First-principles data

- Au (Fm-3m), Cl–vacancy complex, Cl coordinated by 12 Au, vacancy formation energy included, Cl referenced to gas-phase Cl2: RPBE on rescaled r2SCAN geometries (remark: not checked against measurements) heat of solution without zero-point correction 1.31 eV, solution energy with zero-point vibrational energy (ZPVE) evaluated at the r2SCAN level 1.32 eV
- AuAl2 (Fm-3m), Ti on Al's site: optB86b-vdW on r2SCAN geometries (remark: not checked against measurements) dissolution energy of Ti with elemental bulk Ti and Al as reference states 0.58 eV
- Mo3Al (Pm-3n), Na_Mo: r2SCAN (remark: not checked against measurements) dissolution energy of Na with elemental bulk Na and Mo as reference states 3.89 eV
- ZrN (Fm-3m), Br_i, kick-out geometry (lowest energy), Br in the N site with the ejected N nearby, neighbours of Br: 4 N, 6 Zr, host N moved off lattice positions, Br2(g) reference: PBEsol on rescaled r2SCAN geometries (remark: not checked against measurements; the small cell strains the interstitial, raising its energy) heat of solution without zero-point correction 8.90 eV, solution energy with zero-point vibrational energy (ZPVE) evaluated at the r2SCAN level 8.93 eV